Within optB86b-vdW on r²SCAN geometries, a substitutional Li impurity at the Pd site in Pd2Si in P-62m (the lowest of the inequivalent sites) (remark: not checked against measurements) is found to have a solution energy of Li relative to bulk Li and bulk Pd of -0.01 eV.
an extra Ti atom in amorphous W64B20N16 (relaxed from the largest voids, mean over sites) was studied in RPBE on r²SCAN geometries (remark: not checked against measurements; a learned potential made the glass; the glass settled further at some sites), where its dissolution energy relative to bulk Ti equals -0.79 eV.
Within PBEsol on r²SCAN geometries, an extra Sb atom in amorphous W4N (relaxed from the largest voids, mean over sites) (remark: not checked against measurements; a learned potential made the glass) is found to have a dissolution energy relative to bulk Sb of 1.60 eV.
Within PBEsol on rescaled r²SCAN geometries, the bound P–vacancy pair, with the vacancy on the Ru site, in O2Ru in P4_2/mnm (P next to 6 O, including the vacancy's formation, P taken from P2 gas, removed Ru referred to the pure element) (remark: not checked against measurements; run without spin, though r2SCAN would give the crystal moments) is found to have a solution energy without ZPE correction of -3.13 eV and a ZPE-corrected solution energy (ZPE from r2SCAN) of -3.07 eV.
Within optB86b-vdW on r²SCAN geometries, a substitutional Sn impurity at the Si site in NiSi2 in Fm-3m (rich limits set by the pure elements or spontaneous vacancies, ignoring other compounds) (remark: not checked against measurements) is found to have a defect formation energy of dissolved Sn, Ni-rich chemical potentials, bulk Sn reference of 0.69 eV and a defect formation energy of dissolved Sn, Si-rich chemical potentials, bulk Sn reference of 1.18 eV.
Within r2SCAN, an added Sn atom in a-ZrO2 (charge +4, Fermi level at mid-gap, mean over cells' lowest sites) (remark: not checked against measurements; a learned potential made the glass) is found to have a dissolution energy relative to bulk Sn of -0.39 eV and a dissolution energy with respect to a free Sn atom of -3.52 eV.
Zn at an interstitial site in Ni3Si in Pm-3m was studied in PBEsol on r²SCAN geometries (remark: not checked against measurements; it pushes an atom of Ni off its site), where its dissolution energy of Zn, referenced to bulk Zn equals 3.89 eV.
Within DD-PBE0 on r²SCAN geometries, a single interstitial Ge atom in a-SiOCN:H with 11% H (charge 0, mean over cells' lowest sites) (remark: not checked against measurements; the glass is a bond-switching model) is found to have a dissolution energy with respect to a free Ge atom of -2.16 eV.
Within optB86b-vdW on r²SCAN geometries, a substitutional Sb impurity at the C site in CW2 in P-31m (the lowest of the inequivalent sites) (remark: not checked against measurements) is found to have a Sb impurity formation energy, referenced to bulk Sb and diamond of 7.31 eV.
Within HSE06 on r²SCAN geometries, an added Sn atom in a-Ta2O5 (charge +4, Fermi level at mid-gap, mean over cells' lowest sites) (remark: not checked against measurements; a learned potential made the glass) is found to have a dissolution energy with respect to a free Sn atom of -4.30 eV.
Within PBEsol on r²SCAN geometries, a substitutional Cu impurity at the Nb site in Al3Nb in I4/mmm (rich limits set by the pure elements or spontaneous vacancies, ignoring other compounds) (remark: not checked against measurements) is found to have a defect formation energy of dissolved Cu, Nb-rich chemical potentials, bulk Cu reference of 2.24 eV and a defect formation energy of dissolved Cu, Al-rich chemical potentials, bulk Cu reference of 0.55 eV.
Cd at an interstitial site in RuSi in Pm-3m was studied in r2SCAN (remark: not checked against measurements; it pushes an atom of Si off its site), where its dissolution energy of Cd, referenced to bulk Cd equals 8.13 eV.
Within r2SCAN, Li at an interstitial site in B2Ti in P6/mmm (remark: not checked against measurements; may not be converged with the cell's size) is found to have a dissolution energy of Li, referenced to bulk Li of 6.39 eV.
Within RPBE on r²SCAN geometries, a substitutional Zn impurity at the Al site in Al3Ni2 in P-3m1 (the lowest of the inequivalent sites, rich limits set by the pure elements or spontaneous vacancies, ignoring other compounds) (remark: not checked against measurements) is found to have a defect formation energy of dissolved Zn, Ni-rich chemical potentials, bulk Zn reference of -0.22 eV and a defect formation energy of dissolved Zn, Al-rich chemical potentials, bulk Zn reference of 0.77 eV.
One N2 molecule in amorphous Ta3N5 network (at one cell's lowest site, centred 1.84 Å from the nearest atom of the undisturbed glass, closest contact N to N 2.31 Å) was studied in PBE0-D3(BJ) on r²SCAN+rVV10 geometries (remark: not checked against measurements; a learned potential made the glass; bonds of the glass change; for the intact gas, which may also react with the glass), where its binding energy of the dissolved species in the host (free gas as zero, negative if bound) equals 1.08 eV.
Interstitial S in TiC in Fm-3m (most stable site, S taken from H2S with release of H2) was studied in RPBE on rescaled r²SCAN geometries (remark: not checked against measurements; the lowest interstitial has a host atom off its site, which may take a high barrier to reach; in the undisturbed crystal it would dissolve less, bind to vacancies much more strongly and perhaps move faster), where its solution energy without ZPE correction equals 3.33 eV and its ZPE-corrected solution energy (ZPE from r2SCAN) equals 3.27 eV.